Calculated properties

r2SCAN shifted to the HSE06 gap gives Na2Cu(NO3)4 (P21/c, No. 14) an onset of direct absorption at 1 per μm of 4.88 eV, a calculated onset above band gap of 0.85 eV, an onset of direct absorption at 10 per μm of 4.92 eV, a direct absorption at 589 nm of 0.00 per μm and an efficiency of an ideal solar cell 0.5 μm thick by direct absorption of 0.0 %.

r2SCAN meta-GGA gives Sc5Sn2As (I4/mcm, No. 140) a states at Fermi level with spin-orbit coupling of 0.79 per eV per atom.

r2SCAN+U+rVV10 predicts that CsNiVBr6 (C2, No. 5) has an effective density of valence states at 300 K of 7.2e+20 per cm³, a distance to the next valence band of its spin of 0.04 eV and a distance to the valence top of the other spin of 0.22 eV.

r2SCAN meta-GGA predicts that tripotassium hexafluoroaluminate (Fm-3m, No. 225) has an energy above hull of 18 meV/atom, a cohesive energy of 4.56 eV/atom and a density of 2.75 g/cm³.